Task: estimate the DFT (r2SCAN) result for an O atom (bonded to 1 In and 2 Ga; 2.68 Å from the defect) at interstitial H (charge +1; as a hydroxyl; nearest metals Zn at 2.6 Å, In at 2.6 Å, In at 2.7 Å, Ga at 3.4 Å and Ga at 3.4 Å) in InGaZnO₄ (amorphous, quench rate = 270 K/ps) (remark: not checked against measurements; a learned potential made the glass; without the cell's charged background, about 0.2 eV higher per unit of positive charge; with the core hole its sign may differ).
Answer: initial-state O 1s binding energy relative to the average for oxygen in the defect-free film 0.07 eV and initial-state O 1s core-level shift (CLS) from the same atom's binding energy in the pristine structure 0.11 eV